First-principles data

* (001) ZrVO4 surface (P2/c, monoclinic), outermost layer O, subsurface O and ZrV: r²SCAN+U surface energy per unit area 1.5 J/m²
* Ta2C (ditantalum carbide) (Pnma, orthorhombic), (101) surface, outermost layer Ta, subsurface Ta and Ta: DFT-r2SCAN surface energy per unit area 3.4 J/m²
* (001) Zr8CN2 surface (C2/m, monoclinic), outermost layer Zr4N, subsurface C: DFT-r2SCAN surface energy per unit area 1.6 J/m²
* C6H12Ga4O18P6 (P-1), (011) surface, ending in half a plane of O over O, P, H, GaHO, half a plane of O and C: r²SCAN+rVV10 surface energy per unit area 0.9 J/m²
* KH (potassium hydride) (Fm-3m, cubic), (210) surface, outermost layer a half layer of KH, subsurface KH: DFT-r2SCAN surface energy per unit area 0.3 J/m²
* (0001) MnSnF6 surface (R-3, rhombohedral), outermost layer a half layer of Mn, subsurface 3 F: r²SCAN+U surface energy per unit area 0.7 J/m²
* MgCd3O4 (P-43m), (210) surface, ending in half a plane of MgCd over O: DFT-r2SCAN surface energy per unit area 1.4 J/m²
* (100) Zr2Al3 surface (Fdd2, orthorhombic), outermost layer ZrAl, subsurface Al: DFT-r2SCAN surface energy per unit area 1.9 J/m²
* (010) Sr2Pd3P3 surface (Immm, orthorhombic), outermost layer Sr2Pd3P3, subsurface Sr2Pd3P3: DFT-r2SCAN surface energy per unit area 1.2 J/m²
* SrAgTeF (P4/nmm), (101) surface, ending in Sr over AgF: DFT-r2SCAN surface energy per unit area 0.5 J/m²
* Ca3GeN3 (R-3), (0001) surface, ending in 3 Ca over GeN3: DFT-r2SCAN surface energy per unit area 1.0 J/m²
* Bi3Te4 (R-3m), (01-12) surface, ending in Te over Te and Bi: r²SCAN+rVV10 surface energy per unit area 0.4 J/m²
* Ba3Pt4Al4 (Cmcm), (001) surface, ending in half a plane of Ba over Pt: DFT-r2SCAN surface energy per unit area 0.9 J/m²
* marcasite-type RuP2 (Pnnm), (101) surface, ending in P over Ru: DFT-r2SCAN surface energy per unit area 1.6 J/m²
* (100) IrSn2 surface (Fm-3m, cubic), outermost layer a half layer of Sn, subsurface Ir: DFT-r2SCAN surface energy per unit area 1.4 J/m²
* (110) YAgSe2 surface (P-42_1m, tetragonal), outermost layer a half layer of Ag, subsurface Se: DFT-r2SCAN surface energy per unit area 0.6 J/m²
* Ti2In2N (R-3m), (10-11) surface, ending in half a plane of N over Ti: DFT-r2SCAN surface energy per unit area 1.3 J/m²
* (001) Ba2TiS4 surface (Pnma, orthorhombic), outermost layer Ba, subsurface 2 S: r²SCAN+rVV10 surface energy per unit area 0.4 J/m²
* Y2Ag3BiS6 (C2/m), (20-1) surface, ending in half a plane of Ag over Ag and 3 S: DFT-r2SCAN surface energy per unit area 0.4 J/m²
* (0001) Hf2(CN2)N2 surface (P-3m1, trigonal), outermost layer N, subsurface Hf: DFT-r2SCAN surface energy per unit area 1.5 J/m²
* Pr9Ga4 (I4/m), (110) surface, ending in Pr over Ga: DFT-r2SCAN surface energy per unit area 1.0 J/m²
* (001) Sr2IrSi3 surface (Fmmm, orthorhombic), outermost layer a half layer of Sr, subsurface 2 Si: DFT-r2SCAN surface energy per unit area 1.1 J/m²
* (010) CeMnSi2 surface (Cmcm, orthorhombic), outermost layer Si, subsurface Ce: DFT-r2SCAN surface energy per unit area 1.4 J/m²
* KGeON (Pca21), (120) surface, ending in K (out of KGe) over O, N, Ge (out of KGe) and K: DFT-r2SCAN surface energy per unit area 0.7 J/m²